Computed values

- Ga$_2$PtFe in P4/mmm: r²SCAN (remark: doubtful: it relaxed to a cell whose proportions differ from the given one's by over 8%) volume 14 Å³/atom
- Al$_8$AuPd$_7$ in Cm: AM05 density of states within about 0.4 eV of the Fermi level 0.372 states/eV per atom
- GeSi$_8$C$_3$ in P3m1: PET-OMAD-S (machine-learned potential) shear modulus (Hill average) 56.72 GPa, Young's modulus (Hill average) 145.7 GPa, elastic constant C11 153.0 GPa, elastic constant C12 61.92 GPa, elastic constant C13 87.97 GPa, elastic constant C33 292.8 GPa
- Bi$_2$SbSe$_4$ in Imma: optB86b-vdW density of states within about 0.4 eV of the Fermi level 0.355 states/eV per atom
- Mn$_2$Mg$_5$Se$_3$Te$_4$ in R3m: PET-OMat-S+D3(BJ) (machine-learned potential) lowest optical phonon at the zone centre (negative if imaginary) 17.15 cm⁻¹
- ZnAg$_2$La$_4$Mg in R$\bar{3}$m, +1% [0001] uniaxial strain: HSE06 density of states within about 0.2 eV of the Fermi level 0.929 states/eV per atom, energy relative to the unstrained cell 0.582 meV/atom, uniaxial stress, positive in tension 0.648 GPa
- Ni$_4$PtFe$_3$ in Pmmm, +0.5% [100] uniaxial strain: PBEsol volume 11 Å³/atom
- VNiSb$_2$ in P6$_3$/mmc: SCAN (remark: doubtful: it includes the strain energy of another functional's geometry) formation energy -0.1 eV/atom
- In$_2$Cu$_3$Co in Cm: PBEsol lattice constant a 11.79 Å, lattice constant b 3.847 Å, lattice constant c 7.632 Å, density 9.200 g/cm³, mean distance to the nearest neighbour 2.564 Å, β of the conventional cell 92.36 °
- Cs2CdSnTeSe3 in P21: r²SCAN mean electron effective mass 0.89 m_e
- CaCoNiGa2 in P42/mmc: PBEsol (remark: without LO-TO splitting) highest zone-center phonon frequency 277 cm-1
- Eu3Mg4Y in P4/mmm: r²SCAN net magnetic moment 2.7 μB/atom
- HfZr$_4$SiN$_2$ in P$\bar{6}$m2, biaxial ε$_∥$ = +1.2%, (0001) plane: PBEsol density of states within about 0.2 eV of the Fermi level 0.598 states/eV per atom, energy relative to the unstrained cell 4.241 meV/atom, mean in-plane stress, positive in tension 3.430 GPa
- PdPtFe$_5$Mn in Amm2: r²SCAN net magnetic moment 2.4 μB/atom
- NiAlO$_3$ in R3c: PBEsol elastic constant C33 385.3 GPa, elastic constant C44 113.0 GPa, largest spin moment on one atom 0.732 μB, Poisson's ratio (Hill average) 0.295, longitudinal speed of sound in a polycrystal 8.743 km/s, transverse speed of sound in a polycrystal 4.713 km/s
- CoTaZrSi$_2$ in I$\bar{4}$m2: SevenNet-l3i5 (machine-learned potential) lowest optical phonon at the zone centre (negative if imaginary) 94.32 cm⁻¹
- Pd6CoPtNi4 in Amm2: PET-OMat-S (machine-learned potential) (remark: without LO-TO splitting) highest zone-center phonon frequency 254 cm-1
- Pt2Al3 in P-3m1, -1.2% uniaxial strain along [0001]: MEAM (force field) volume 16 Å³/atom
- SnFe$_2$Zr in Fm$\bar{3}$m: PBEsol+DMFT largest lasting moment of a d shell in the paramagnet 0.251 μB, largest instantaneous moment of a d shell 1.717 μB, mass enhancement of the quasiparticles 1.629
- HfSiO4 in Cmmm: HSE06 lattice constant a 6.296 Å, lattice constant b 6.492 Å, lattice constant c 2.945 Å, density 7.464 g/cm³, mean distance to the nearest neighbour 1.840 Å, shortest distance from Hf to its first shell of neighbours 2.027 Å; vs lab value: HfSiO4 (phase not stated): density 6.97 g/cm³
- Ag2WBr6 in R-3, +1.5% biaxial strain in the (0001) plane, other dimensions held: r2SCAN+rVV10 calculated band gap 0.0 eV
- Cd4HgSe2Te3 in R3m, +2.4% uniaxial strain along [11-20]: HSE06 calculated smallest direct gap 0.670 eV, energy relative to the unstrained cell 2.372 meV/atom, uniaxial stress, positive in tension 1.031 GPa
- Cr$_2$ScGe$_2$ in I4/mmm, biaxial ε$_∥$ = -1.5%, (001) plane: SOGGA net magnetic moment 0.0 μB/atom
- PuK$_2$Cl$_6$ in P$\bar{3}$m1: HLE17 (remark: doubtful) hole mass (harmonic mean over directions) 2.952 m_e
- Mn8Sn in I4/mmm, +2% uniaxial strain along [001]: optB86b-vdW density of states within about 0.2 eV of the Fermi level 1.238 states/eV per atom
- InAlCr$_2$Se$_6$ in Cm, FM: HSE06 (remark: doubtful: it includes the strain energy of another functional's geometry) formation energy -0.8 eV/atom
- ZrMo$_4$ in I4/m: WC density of states within about 0.2 eV of the Fermi level 0.564 states/eV per atom
- AlNiPtRu in F$\bar{4}$3m: r²SCAN lowest optical phonon at the zone centre (negative if imaginary) 138.6 cm⁻¹
- GaAu$_2$Sc$_3$ in P4/mmm: LDA formation energy -0.8 eV/atom
- ZnHg$_2$MgSe$_4$ in Aem2: PBEsol energy relative to the I-42m order 2.305 meV/atom
- C14H10Br2 in P21/c, at 0.5 GPa: r2SCAN+D3(BJ) mean electron effective mass 2.55 m_e
- MnFe6Co in P4/mmm: SevenNet-l3i5 (machine-learned potential) (remark: without LO-TO splitting) highest zone-center phonon frequency 268 cm-1